First-principles data

HSE06 gives the (Al(Si)–Crᵢ) defect complex in diamond cubic silicon in Fd-3m, cubic (charge 0, spin 5/2, about C3v symmetry, nucleus: Si with 3 Si at 2.34 to 2.39 Å, 1 Al at 2.48 Å and 1 Cr at 2.73 Å, 2.73 Å from the atom with the most spin, mean of 3 alike) a net spin on the atom (in its Voronoi cell) of 0.054 electrons, a net s spin on the atom (in its PAW sphere) of -0.001 electrons, a net p spin on the atom (in its PAW sphere) of 0.007 electrons and a net d spin on the atom (in its PAW sphere) of 0.004 electrons.
r²SCAN predicts that a freestanding 4.93-nm-thick (0001)-oriented thin film of MoP (molybdenum phosphide) in P-6m2, hexagonal (thickness 31 atomic layers, two Mo-terminated surfaces, T = 300 K, I ∥ [11-20], resolved by atomic-sphere weights) has a share of the ballistic conductance (layer 1 from the top, Mo) of 6.9 %, a share of the ballistic conductance (layer 2 from the top, P) of 0.2 %, a share of the ballistic conductance (layer 3 from the top, Mo) of 7.7 %, a share of the ballistic conductance (layer 4 from the top, P) of 0.4 %, a share of the ballistic conductance (layer 5 from the top, Mo) of 5.7 % and a share of the ballistic conductance (layer 6 from the top, P) of 0.4 %.
r2SCAN+rVV10 predicts that BMe3 adsorbed on amorphous HfO2 with 6.7 OH per nm² (molecularly adsorbed at 0.84 per nm²) (remark: one small patch, and a learned potential made the glass) has a net Bader charge on the adsorbate of -0.05 e and a vacuum level shift on adsorption of 0.66 eV.
PBEsol on r2SCAN geometries predicts that nickel diffusion by exchange with a vacancy in TiB₂ (titanium diboride) in P6/mmm, hexagonal (Ti sublattice, paired with V_Ti, rich limits at the elemental references or the onset of spontaneous vacancy formation, other compounds not considered) (remark: the same calculation in r2SCAN missed its lab check; may not be converged with the cell's size; an upper bound; diffusion in real samples may be far faster) has an activation energy of diffusion with equilibrium vacancies (Ti-rich) of 10.42 eV and an activation energy of diffusion with equilibrium vacancies (B-rich) of 7.03 eV.
RPBE//rev-vdW-DF2 gives AlClI(ads) → AlI(ads) + Cl(ads) on Al-terminated γ-TiAl(110) an activation barrier from the adsorbed reactant of 0.33 eV.
PBEsol gives wurtzite GaN with Mg on 12.5% of the cation sites and Si on 12.5% of the cation sites (stress-free, one quasi-random Ga36Mg6Si6N48 cell) (remark: not checked against measurements) a static permittivity perpendicular to c (at fixed strain) of 10.18 and a static permittivity along c (at fixed strain) of 11.23.
PBEsol + SOC + Landauer transport predicts that Sn at the Σ5 (210)[001] symmetric tilt grain boundary in fcc Ir (substituting for Ir, 6.05 solute atoms per nm²) (remark: the same calculation in r2SCAN missed its lab check on pure metals' clean boundaries; may not be converged) has a specific resistance added to the clean boundary's of 0.473 fΩ m², a specific resistance of 0.970 fΩ m², a mean electron reflection probability of 65.5 % and a Landauer conductance per area of 0.6755 ×10¹⁵ S/m².
HSE06-D3(BJ)//r2SCAN+rVV10 gives the reaction Pb (adatom) + Ge (top layer) → Pb (top layer) + Ge (adatom) (incorporation of an adatom) on clean Si(001)-2×1, with its top layer of Ge (simulation cell of area 2.36 nm²) (remark: not checked against measurements) an incorporation energy (negative if favourable) of 0.35 eV.